First-principles data

Task: estimate the r2SCAN meta-GGA result for an O atom (bonded to 3 Ga at 1.81 to 2.04 Å) in a-In–Ga–Zn–O with cation ratio In:Ga:Zn = 1:2:1 (defect-free, quenched sample 2) (remark: such values missed their lab check; a learned potential made the glass).
Answer: ¹⁷O quadrupole coupling C_Q (eQV_zz/h) 5.51 MHz and asymmetry parameter of the nuclear quadrupole interaction 0.48

Task: estimate the rev-vdW-DF2 result for an ordered monolayer of the alcohol C8H18O (R-OH → RO* + H*, R = octyl, H* on a surface anion) on bare (-111)-oriented monoclinic HfO2 surface (remark: not checked against measurements; a small difference, which magnifies errors; at one density or more, protons moved, so the layer isn't quite the equation's product).
Answer: differential reaction energy per molecule from 2.29 to 4.58 molecules/nm² (negative = favorable) -1.7 eV

Q: What does r2SCAN meta-GGA give for WC-type TaN (remark: not checked against measurements)?
A: The ballistic-limit conductance per cross-sectional area, current crossing the (0001) plane is 0.0231 ×10¹⁵ S/m², the ballistic-limit conductance per cross-sectional area, current crossing the (10-10) plane is 0.0347 ×10¹⁵ S/m², the ballistic-limit conductance per cross-sectional area, current crossing the (11-20) plane is 0.0347 ×10¹⁵ S/m², the ballistic-limit conductance per cross-sectional area, current crossing the (10-11) plane is 0.0305 ×10¹⁵ S/m² and the orientation-averaged ballistic conductance per unit area is 0.0313 ×10¹⁵ S/m².

Task: estimate the r2SCAN meta-GGA result for an In atom (bonded to 5 O; 3.98 Å from the defect) at an O vacancy (charge 0; the missing O was bonded to 2 In, 1 Ga and 1 Zn; nearest metals Zn at 1.5 Å, In at 1.9 Å, Ga at 2.1 Å, In at 3.0 Å and Ga at 3.6 Å) in amorphous InGaZnO4 (cooled at 3 K/ps) (remark: such values missed their lab check, which had only other elements; a learned potential made the glass; includes a lasting rearrangement of the glass).
Answer: ¹¹⁵In NMR quadrupolar coupling parameter C_Q 338 MHz and asymmetry parameter of the nuclear quadrupole interaction 0.32

Q: What does one-shot HSE06 on r²SCAN+rVV10 orbitals and geometries give for an unsupported (111) nanosheet comprising 2 cationic layers of m-Hf0.5Zr0.5O2 (P21/c) (Hf and Zr in alternate planes, with 4 × (O replaced by 2 F) on each face per 49 Å² cell) (remark: not checked against measurements; it may have no barrier to the lower form; only metastable)?
A: The surface energy per unit area (mean of both faces, relative to the crystal and free HF and H2O at 0 K) is -0.7 J m-2, the relative energy (references: monoclinic P21/c bulk, free HF and free H2O, 0 K) is -523.8 meV per cation, the substitution energy per O replaced with 2 F, relative to the clean slab, with HF as reactant and H2O as by-product (negative if exothermic) is -1.495 eV and the ionisation energy change ΔIE from the bare film (bulk band-edge reference, two-face average) is 2.81 eV.

Q: What does PBEsol ΔSCF on r²SCAN+rVV10 geometries give for a C atom (bonded to H, C and N; 3.0 Å above the adsorbate-free surface's top heavy atom) of intact adsorbed imidazole on bare TiN(100) surface (coverage 0.86 per nm²) (remark: not checked against measurements; the hole is probably overscreened in this small cell)?
A: The core-level C 1s binding-energy shift (relative to C bonded to H, C and N in gaseous imidazole, 1.37 and 1.37 Å from its heavy neighbours, after adding the adsorbate-free surface's work function) is -1.70 eV.

Task: estimate the r²SCAN+rVV10 result for the reaction O-H* + O-Mg(C5H5)* → (O)2Mg* + CpH (later ligand exchange; following O-H* + MgCp2 → O-Mg(C5H5)* + CpH; the grafted Mg is bonded to one O and two OH of the surface) on hydroxylated (0001) surface of α-Al2O3 with a bridging OH density of 15.3 nm⁻² (1.37 nm² cell).
Answer: d(H–C) at the TS (bond formed) 1.23 Å, TS bond length of the O–H bond that is cleaved 1.52 Å, TS bond length r(Mg–C), shortest of 5 bonds broken in the reaction 2.46 Å, length of the longest of 5 scissile Mg–C bonds in the TS geometry 3.22 Å and lower bound on the size of the imaginary frequency along the reaction coordinate at the TS 306 cm⁻¹

Q: What does r²SCAN+rVV10 give for monoclinic (P21/c) Hf0.5Zr0.5O2 with La on 12.5% of the cation sites, Si on 6.25% of the cation sites and compensating vacancies on 3.12% of the O sites (stress-free, one quasi-random Hf13Zr13La4Si2O62 cell)?
A: The ECN of Si is 4.0, the average length of bonds to Si is 1.664 Å, the ECN of O is 2.9 and the average length of bonds to O is 2.077 Å.

Task: estimate the LAK ΔSCF on r²SCAN geometries result for a Hf atom (bonded to 5 O at 2.00 to 2.28 Å and 1 N at 2.12 Å; bonded to the added N; 2.9 Å into the amorphous HfO2 from the electrode's outer plane) at interstitial N (2.1 Å into the amorphous HfO2 from the electrode's outer plane) in a stack of a-HfO2/a-SiO2 MIM structure (TiN(001) electrodes, added O dose of 1.7 × 10¹⁴ atoms/cm²) (remark: atoms' shifts narrowly missed their lab check; one small model of the interface; includes a wider rearrangement of the stack; without the defect, a final state screened by an electron from the metal, up to 1 eV under the poorly screened one; the frozen core made Hf's shifts 21% too large in test molecules).
Answer: Hf 4f binding energy shift with respect to the same atom without the defect -0.16 eV

Q: What does detailed balance with unit sticking on rev-vdW-DF2 give for cyclo[CH2CH2CH2CHCH]* on Al/Sc-terminated Al3Sc(111) (remark: this method missed its lab check on binding energies)?
A: The log10 of the rate constant for desorption in s⁻¹ at 200 °C is 9.1, the log10 of the rate constant for desorption in s⁻¹ at 300 °C is 10.6 and the log10 of the rate constant for desorption in s⁻¹ at 400 °C is 11.6.

Q: What does r2SCAN meta-GGA give for an O atom (bonded to 3 Ga at 1.85 to 1.96 Å) in amorphous-phase Ga2O3 (defect-free, quenched sample 1) (remark: such values missed their lab check; a learned potential made the glass)?
A: The ¹⁷O quadrupole coupling C_Q (eQV_zz/h) is 5.90 MHz and the asymmetry parameter of the nuclear quadrupole interaction is 0.09.

Task: estimate the DD-r²SCAN result for Zn on Si's site in diamond cubic Si (Fd-3m) (net spin 2 μB at charge 0 and 1 μB at charge -1) (remark: the spin is unsure).
Answer: configuration-coordinate difference ΔQ between the q = 0 and q = -1 equilibrium geometries 1.43 amu^½ Å and ΔR_max between charge states 0 and -1 0.10 Å